First-principles data

Compound  Space group  Method  Remark  Magnetic moment [μB per atom]
LiPtBi  F-43m  r²SCAN  -  0.0
CdZrP2O8  C2/m  HSE06  -  0.0
La2Fe2Co15  R-3m  r²SCAN  -  1.6
In7K2  P-3m1  r²SCAN  -  0.0
LiCl·H2O  Cmcm  r²SCAN+rVV10  -  0.0
chalcopyrite GaAgSe2  -  r²SCAN+rVV10  -  0.0
In4GeSb2Te  I-42m  PBEsol  -  0.0
Pt12Ca2Si7  P-3  r²SCAN  -  0.0
Mn2AlGe  I4mm  r²SCAN  -  0.1
AlAg2BS4  I-4  r²SCAN  -  0.0
V2ZnC  P63/mmc  r²SCAN  -  0.0
Ga2PdLi  Fm-3m  r²SCAN+rVV10  -  0.0
CdHg2Se2S  Cmc21  r²SCAN+rVV10  -  0.0
V2TiO6  P42/mnm  HSE06  -  0.2
Ga2Mn5B2  Cmce  r²SCAN  -  0.0
InGaN2  I-42d  HSE06  -  0.0
Co2Ni3Se8  C2/m  r²SCAN  the magnetic order is undecided  0.0
CsBrF6  R-3  r²SCAN  -  0.0
MnKO4  P21/c  r²SCAN+rVV10  -  0.0
LiCr2P3O12  Cc  HSE06  -  0.2
In5Ni3Tm2  Cmc21  r²SCAN  4f moments left out  0.0
MnHf8Te6  Pmmn  r²SCAN+rVV10  -  0.0
BiAuCa  P63mc  r²SCAN  -  0.0
NdIr3Ga2  P6/mmm  r²SCAN  4f moments left out  0.0